Computed values

We ran r²SCAN on Au3Ag2In2 [C2/m, no. 12] (remark: doubtful: it includes the strain energy of another functional's geometry) and found that its E_f is -0.11 eV/atom.